DFT results

tetragonal HfO$_{2}$(001) with a stannite Ag$_{2}$ZnSnS$_{4}$(001) overlayer
functional: r2SCAN+rVV10
work of separation W$_{sep}$: 0.36 J m⁻²
minimum atom–atom distance between film and substrate: 2.49 Å
interface dipole potential: 0.22 eV

monoclinic HfTe$_{3}$(001) with a tetragonal NbAs(103) overlayer
functional: r2SCAN+rVV10
work of separation W$_{sep}$: 0.59 J m⁻²
minimum atom–atom distance between film and substrate: 2.80 Å
work function difference (film minus the substrate): -0.20 eV

cubic MgAu(111) with a cubic LaRh$_{2}$(111) overlayer
functional: r2SCAN+rVV10
work of separation W$_{sep}$: 2.34 J m⁻²
minimum atom–atom distance between film and substrate: 2.53 Å
work function difference (film minus the substrate): -0.45 eV

I4/mmm Ca4P2O(101) on Fddd RuAl2(001)
functional: r2SCAN+rVV10
work of separation W$_{sep}$: 1.50 J m⁻²
minimum atom–atom distance between film and substrate: 2.57 Å
interface dipole potential: -2.33 eV